DFT results

Q: What does HSE06-D3//r²SCAN+rVV10 give for HCl on Si-CH3-terminated α-cristobalite SiO2(101) (4.9 Si-CH3 per nm²) (0.61 intact molecules per nm²) (remark: not checked against measurements)?
A: The adsorption energy E_ads (negative = exothermic) is -0.34 eV.

Q: What does r²SCAN+rVV10 give for iPrOH adsorbed on Si0.5Ge0.5(100)-(2×1), with one H on each dimer atom (0.82 intact molecules per nm²) (remark: not checked against measurements; one random arrangement of the alloy)?
A: The adsorption energy E_ads (negative = exothermic) is -0.37 eV.

Q: What does optB88-vdW//rev-vdW-DF2 give for Al/Co-terminated CoAl(110) with adsorbed cyclo-C(CH2CH3)CH2CH2CH2CH (remark: the same calculation in rev-vdW-DF2 missed its lab check)?
A: The E_ads (negative if bound) is -1.02 eV and the formation energy relative to CH4(g) and H2(g) is 4.86 eV.

Q: What does r²SCAN+rVV10 give for H2S adsorbed on fluorinated α-Al2O3(1-102), with 8.2 terminal F and 8.2 bridging F per nm² (coverage 0.82 per nm², intact) (remark: not checked against measurements; the surface is metastable, as it has a lower form; a bond of the surface opens)?
A: The adsorption energy E_ads (negative = exothermic) is -0.46 eV.

Q: What does optB88-vdW//rev-vdW-DF2 give for MoOBr3 adsorbed on Mo(110) precovered with 8.0 O per nm² (1.12 nm² cell) (remark: the same calculation in rev-vdW-DF2 missed its lab check on clean surfaces; the layer rearranges into a higher form than its reference, and a lower one may exist)?
A: The E_ads (negative if bound) is -3.97 eV and the shift in adsorption energy vs. the clean surface (positive if weaker) is 1.84 eV.

Task: estimate the r²SCAN+rVV10//rev-vdW-DF2 result for CH3CH2CH3 adsorbed on Si-terminated tetragonal WSi2(112) (remark: the same calculation in rev-vdW-DF2 missed its lab check).
Answer: E_ads (negative if bound) -0.32 eV and formation energy relative to CH4(g) and H2(g) 1.19 eV

Task: estimate the RPBE//rev-vdW-DF2 result for CO adsorbed on Si-terminated hexagonal MoSi2(10-11) (remark: the same calculation in rev-vdW-DF2 missed its lab check).
Answer: E_ads (negative if bound) -0.96 eV and formation energy referenced to gas-phase CH4, H2O and H2 1.76 eV

Task: estimate the HSE06-D3//r²SCAN+rVV10 result for GaMe3 adsorbed on bare amorphous InGaZnO4 (0.86 intact molecules per nm²) (remark: not checked against measurements; one small patch, and a learned potential made the glass; at best metastable, as a reacted form is lower in r2SCAN+rVV10).
Answer: adsorption energy E_ads (negative = exothermic) -1.66 eV

Task: estimate the HSE06-D3//r²SCAN+rVV10 result for Si2Cl6 adsorbed on the hydroxylated bixbyite Y2O3 (111) surface (3.1 bridging OH nm⁻²) (0.52 intact molecules per nm²) (remark: not checked against measurements; partly dissociated, with a bond stretched by over 18%; at best metastable, as a reacted form is lower in r2SCAN+rVV10).
Answer: adsorption energy E_ads (negative = exothermic) -3.20 eV

Q: What does rev-vdW-DF2 give for CF3 adsorbed on the clean Si-Co-Si-terminated CoSi2(111) surface (0.91 intact molecules per nm²) (remark: not checked against measurements; at best metastable, as a reacted form is lower in r2SCAN+rVV10)?
A: The adsorption energy E_ads (negative = exothermic) is -2.19 eV.

Task: estimate the RPBE//rev-vdW-DF2 result for Al/Rh-terminated RhAl(110) with adsorbed cyclo-CH2CH2CH2CHCH (remark: the same calculation in rev-vdW-DF2 missed its lab check).
Answer: E_ads (negative if bound) -0.07 eV and formation energy relative to CH4(g) and H2(g) 5.30 eV

Q: What does HSE06-D3//r²SCAN+rVV10 give for InCp adsorbed on fluorinated bixbyite In2O3(111), with 10.1 F per nm² (0.56 intact molecules per nm²) (remark: not checked against measurements; one of several forms of this termination; a bond of the surface opens)?
A: The adsorption energy E_ads (negative = exothermic) is -1.62 eV.

Q: What does optB88-vdW//rev-vdW-DF2 give for HCHO adsorbed on the MeCp-precovered Ir(111) surface (1.9 MeCp/nm²) (periodic surface cell of 1.61 square nanometres) (remark: the same calculation in rev-vdW-DF2 missed its lab check on clean surfaces)?
A: The E_ads (negative if bound) is -0.99 eV.

Task: estimate the r²SCAN+rVV10//rev-vdW-DF2 result for Ru(chd)(CO)3 adsorbed on Ru(0001) precovered with 10.1 H per nm² (1.59 nm² cell, chd: 1,3-cyclohexadiene) (remark: the same calculation in rev-vdW-DF2 missed its lab check on clean surfaces; the search may have missed a lower arrangement of the layer).
Answer: E_ads (negative if bound) -3.73 eV and shift in adsorption energy vs. the clean surface (positive if weaker) 0.66 eV

Task: estimate the rev-vdW-DF2//r²SCAN+rVV10 result for AlMe3 adsorbed on chlorinated rutile TiO2(110), with 2.6 terminal Cl and 2.6 bridging Cl per nm² (0.87 intact molecules per nm²) (remark: not checked against measurements; depends on the slab's thickness; counts from the monomer, though the vapour can be largely dimers; at best metastable, as a reacted form is lower in r2SCAN+rVV10).
Answer: adsorption energy E_ads (negative = exothermic) -0.93 eV

Q: What does HSE06-D3//r²SCAN+rVV10 give for SiH2Cl2 adsorbed on Si(111), with one Cl on each top Si atom (coverage 0.87 per nm², intact) (remark: not checked against measurements)?
A: The adsorption energy E_ads (negative = exothermic) is -0.31 eV.

Task: estimate the optB88-vdW//rev-vdW-DF2 result for AlHCl2 adsorbed on Al-terminated theta-CuAl2(001) (remark: the same calculation in rev-vdW-DF2 missed its lab check).
Answer: E_ads (negative if bound) -1.76 eV and formation energy with Al(s), HCl(g) and H2(g) as reference states -3.67 eV

Q: What does HSE06-D3//r²SCAN+rVV10 give for acetic acid adsorbed on a free monolayer of WS2 (coverage 0.72 per nm², intact) (remark: not checked against measurements)?
A: The adsorption energy E_ads (negative = exothermic) is -0.40 eV.

Q: What does rev-vdW-DF2//r²SCAN+rVV10 give for Hf(OiPr)4 adsorbed on hydroxylated monoclinic HfO2(-111), with 2.3 terminal OH and 2.3 bridging OH per nm² (coverage 0.57 per nm², intact) (remark: not checked against measurements; counts from the monomer, though the vapour can be largely dimers)?
A: The adsorption energy E_ads (negative = exothermic) is -3.46 eV.

Task: estimate the RPBE-D3//r²SCAN+rVV10 result for dicobalt hexacarbonyl tert-butylacetylene adsorbed on amorphous Si3N4 with 4.3 NH2 and 4.3 NH per nm² (0.43 intact molecules per nm²) (remark: not checked against measurements; one small patch, and a learned potential made the glass; the surface is metastable, as it has a lower form).
Answer: adsorption energy E_ads (negative = exothermic) -0.90 eV

Task: estimate the ωB97M-V//r²SCAN+rVV10 result for Zr(NMe2)4 adsorbed on 4H-SiC(0001), with one OH on each top Si atom (coverage 1.02 per nm², intact) (remark: not checked against measurements; an idealized termination; at best metastable, as a reacted form is lower in r2SCAN+rVV10).
Answer: adsorption energy E_ads (negative = exothermic) -1.01 eV

Task: estimate the rev-vdW-DF2//r²SCAN+rVV10 result for (3-dimethylaminopropyl)dimethylindium adsorbed on bare wurtzite ZnO(10-10) (0.75 intact molecules per nm²) (remark: not checked against measurements; partly dissociated, with a bond stretched by over 18%).
Answer: adsorption energy E_ads (negative = exothermic) -1.92 eV

Q: What does r²SCAN+rVV10 give for (benzene)(1,3-cyclohexadiene)ruthenium adsorbed on bare α-MoO3(010) (0.77 intact molecules per nm²) (remark: not checked against measurements; the program warned about an electronic state; the gap nearly closes, so it's sensitive to the cell and method)?
A: The adsorption energy E_ads (negative = exothermic) is -1.35 eV.

Q: What does r²SCAN+rVV10 in VASP give for SiH4 on the bare GaP(110) surface (0.80 intact molecules per nm²) (remark: this method missed its lab check)?
A: The adsorption energy E_ads (negative = exothermic) is -0.39 eV.

Q: What does rev-vdW-DF2 give for BMe3 adsorbed on bare Cu(111) (1.14 intact molecules per nm²) (remark: the same calculation in r2SCAN+rVV10 missed its lab check)?
A: The adsorption energy E_ads (negative = exothermic) is -0.35 eV.

Task: estimate the r²SCAN+rVV10//rev-vdW-DF2 result for AlH(CH3)Br adsorbed on Al-terminated γ-TiAl(110) (remark: the same calculation in rev-vdW-DF2 missed its lab check; some starts fell apart, so it may be short-lived; the slab's lower magnetic state isn't used).
Answer: E_ads (negative if bound) -2.04 eV and formation energy taking Al(s), HBr(g), CH4(g) and H2(g) as the reference states -1.98 eV

Task: estimate the optB88-vdW//rev-vdW-DF2 result for SiCl3N(CH3)2 adsorbed on Sc/Si-terminated ScSi(010) (axes c < a < b) (remark: the same calculation in rev-vdW-DF2 missed its lab check; some starts fell apart, so it may be short-lived).
Answer: E_ads (negative if bound) -1.13 eV and formation energy relative to CH4(g), NH3(g), SiH4(g), HCl(g) and H2(g) -2.35 eV

Q: What does HSE06-D3//r²SCAN+rVV10 give for HBr adsorbed on a free monolayer of MoS2 (coverage 0.72 per nm², intact) (remark: not checked against measurements)?
A: The adsorption energy E_ads (negative = exothermic) is -0.28 eV.

Q: What does rev-vdW-DF2 give for the WO3/W(110) adsorption system (remark: this method missed its lab check)?
A: The E_ads (negative if bound) is -6.03 eV and the formation energy with W(s), H2O(g) and H2(g) as reference states is -2.92 eV.

Task: estimate the rev-vdW-DF2 result for SiFI3* on Si-terminated NiSi2(111) (remark: this method missed its lab check).
Answer: E_ads (negative if bound) -0.67 eV and E_f (vs. HF(g), SiH4(g), HI(g), H2(g)) -3.84 eV

Q: What does RPBE//rev-vdW-DF2 give for N2 adsorbed on Si-terminated MnP-type RhSi(011) (axes b < a < c) (remark: the same calculation in rev-vdW-DF2 missed its lab check)?
A: The E_ads (negative if bound) is 0.05 eV and the formation energy relative to NH3(g) and H2(g) is 1.66 eV.

Q: What does r²SCAN+rVV10//rev-vdW-DF2 give for Ir(EtCp)(cod) adsorbed on Si-terminated IrSi(011) (axes b < a < c) (cod: 1,5-cyclooctadiene) (remark: the same calculation in rev-vdW-DF2 missed its lab check)?
A: The E_ads (negative if bound) is -1.65 eV and the formation energy with Ir(s), CH4(g) and H2(g) as reference states is 15.62 eV.